Computed values

compound, case, functional, remark, "interfacial N–Pt contact density (N in the film, Pt in the electrode) [per nm²]", "minimum d(N–Pt) across the interface (film N, electrode Pt) [Å]", mean interfacial bond length between film N and electrode Pt [Å], "interfacial Sc–Pt contact density (Sc in the film, Pt in the electrode) [per nm²]", "minimum d(Sc–Pt) across the interface (film Sc, electrode Pt) [Å]", mean interfacial bond length between film Sc and electrode Pt [Å]
wurtzite-phase Al₀.₆₇Sc₀.₃₃N (0001) layer between two grounded Ti-terminated TiN (111) contacts, "8 cation planes thick, ordered alloy with zigzag chains of the rarer cation, rock-salt TiN strained to fit the film, abrupt single-domain model, with Pt in place of the metal of the electrode's first plane at its top interface, polarized away from the top interface, at the interface that the polarization points away from", r²SCAN+rVV10, not checked against measurements; the electrode is strained by up to 5.6%; an electrode reconstructed, 14.5, 2.09, 2.19, 14.5, 2.63, 3.16